β-quartz silicon dioxide / LAK / energy relative to the P6422 phase: 0.00 meV per atom